DFT results

1. amorphous In-Ga oxide (In:Ga = 2:1), 13 O atoms (those within 4 Å of the defect) at an O vacancy (charge +2; the missing O was bonded to 4 In; nearest metals In at 2.3 Å, In at 2.3 Å, In at 2.5 Å, In at 2.7 Å and Ga at 3.8 Å): r2SCAN (remark: not checked against measurements; a learned potential made the glass; without the cell's charged background, about 0.2 eV higher per unit of positive charge) mean O 1s binding energy shift in the initial-state approximation, relative to the same atoms without the defect 0.19 eV
2. a-InGaZnO (In:Ga:Zn = 1:1:4), 12 O atoms (those within 4 Å of the defect) at interstitial H (charge -1; as H on metal; nearest metals Zn at 1.9 Å, In at 1.9 Å, Zn at 2.2 Å, Zn at 2.5 Å and Zn at 3.2 Å): r2SCAN (remark: not checked against measurements; a learned potential made the glass; usually not the lowest form at this charge; includes a lasting rearrangement of the glass; without the cell's charged background, about 0.2 eV higher per unit of positive charge) mean O 1s binding energy shift in the initial-state approximation, relative to the same atoms without the defect -0.18 eV
3. low-density a-InGaZnO₄ model with ρ = 5.53 g·cm⁻³, 13 non-hydroxyl O atoms (those within 4 Å of the defect) at interstitial H (charge +1; as a hydroxyl; nearest metals Zn at 2.4 Å, Ga at 2.7 Å, Zn at 2.8 Å, Ga at 2.8 Å and Zn at 2.9 Å): r2SCAN (remark: not checked against measurements; a learned potential made the glass; without the cell's charged background, about 0.2 eV higher per unit of positive charge) mean O 1s binding energy shift in the initial-state approximation, relative to the same atoms without the defect 0.11 eV
4. a-InGaO (In:Ga = 1:5), 12 O atoms (those within 4 Å of the defect) at an O vacancy holding one H (charge +1; as H on metal; the missing O was bonded to 1 In and 2 Ga; nearest metals Ga at 1.6 Å, In at 2.3 Å, Ga at 2.7 Å, Ga at 2.9 Å and Ga at 3.2 Å): r2SCAN (remark: not checked against measurements; a learned potential made the glass; includes a lasting rearrangement of the glass; without the cell's charged background, about 0.2 eV higher per unit of positive charge) mean O 1s binding energy shift in the initial-state approximation, relative to the same atoms without the defect 0.31 eV
5. amorphous Ga-Zn oxide (Ga:Zn = 2:1), 13 non-hydroxyl O atoms (those within 4 Å of the defect) at interstitial H (charge -1; as a hydroxyl; nearest metals Zn at 2.4 Å, Ga at 2.4 Å, Ga at 2.4 Å, Zn at 2.5 Å and Ga at 2.6 Å): r2SCAN (remark: not checked against measurements; a learned potential made the glass; metals trap two of the electrons; includes a lasting rearrangement of the glass; without the cell's charged background, about 0.2 eV higher per unit of positive charge) mean O 1s binding energy shift in the initial-state approximation, relative to the same atoms without the defect 0.05 eV
6. amorphous In-Zn oxide (In:Zn = 1:5), 17 O atoms (those within 4 Å of the defect) at an O vacancy holding two H (charge 0; as two H on metals; the missing O was bonded to 2 In and 2 Zn; nearest metals Zn at 1.9 Å, In at 2.2 Å, In at 2.5 Å, Zn at 2.7 Å and Zn at 3.6 Å): r2SCAN (remark: not checked against measurements; a learned potential made the glass) mean O 1s binding energy shift in the initial-state approximation, relative to the same atoms without the defect 0.03 eV
7. a-InGaZnO (In:Ga:Zn = 5:1:6), 13 non-hydroxyl O atoms (those within 4 Å of the defect) at interstitial H (charge -1; as a hydroxyl; nearest metals Zn at 2.4 Å, Zn at 2.4 Å, Zn at 2.4 Å, Ga at 2.6 Å and In at 2.7 Å): r2SCAN (remark: not checked against measurements; a learned potential made the glass; it may ionize in a larger cell; metals trap two of the electrons, and in HSE06 such forms are almost never as stable as charge +1; includes a lasting rearrangement of the glass; without the cell's charged background, about 0.2 eV higher per unit of positive charge) mean O 1s binding energy shift in the initial-state approximation, relative to the same atoms without the defect -0.02 eV
8. a-InGaZnO (In:Ga:Zn = 2:1:3), 11 non-hydroxyl O atoms (those within 4 Å of the defect) at interstitial H (charge -1; as a hydroxyl; nearest metals Zn at 2.3 Å, Zn at 2.4 Å, Zn at 2.5 Å, Zn at 2.6 Å and In at 2.8 Å): r2SCAN (remark: not checked against measurements; a learned potential made the glass; metals trap two of the electrons, and in HSE06 such forms are almost never as stable as charge +1; includes a lasting rearrangement of the glass; without the cell's charged background, about 0.2 eV higher per unit of positive charge) mean O 1s binding energy shift in the initial-state approximation, relative to the same atoms without the defect -0.07 eV
9. a-GaZnO (Ga:Zn = 1:1), 15 O atoms (those within 4 Å of the defect) at an O vacancy holding two H (charge 0; as two H on metals; the missing O was bonded to 2 Ga and 1 Zn; nearest metals Ga at 1.7 Å, Ga at 2.0 Å, Zn at 2.4 Å, Zn at 3.0 Å and Zn at 3.3 Å): r2SCAN (remark: not checked against measurements; a learned potential made the glass) mean O 1s binding energy shift in the initial-state approximation, relative to the same atoms without the defect -0.04 eV
10. a-In₂O₃, 10 O atoms (those within 4 Å of the defect) at an O vacancy (charge +2; the missing O was bonded to 4 In; nearest metals In at 2.5 Å, In at 2.5 Å, In at 2.5 Å, In at 2.7 Å and In at 3.5 Å): r2SCAN (remark: not checked against measurements; a learned potential made the glass; without the cell's charged background, about 0.2 eV higher per unit of positive charge) mean O 1s binding energy shift in the initial-state approximation, relative to the same atoms without the defect 0.33 eV
11. a-InGaZnO (In:Ga:Zn = 2:1:2), 15 non-hydroxyl O atoms (those within 4 Å of the defect) at two interstitial H from a split H2 (charge 0; as one H on metal and a hydroxyl; the metals nearest to either H are In at 1.9 Å, Zn at 2.4 Å, Zn at 2.4 Å, Zn at 2.5 Å and Zn at 2.5 Å): r2SCAN (remark: not checked against measurements; a learned potential made the glass) mean O 1s binding energy shift in the initial-state approximation, relative to the same atoms without the defect -0.01 eV
12. a-InGaZnO (In:Ga:Zn = 1:2:1), 16 O atoms (those within 4 Å of the defect) at an O vacancy holding two H (charge 0; as two H on metals; the missing O was bonded to 2 In, 1 Ga and 1 Zn; nearest metals Zn at 2.1 Å, In at 2.2 Å, Ga at 2.3 Å, In at 2.4 Å and In at 3.3 Å): r2SCAN (remark: not checked against measurements; a learned potential made the glass) mean O 1s binding energy shift in the initial-state approximation, relative to the same atoms without the defect 0.00 eV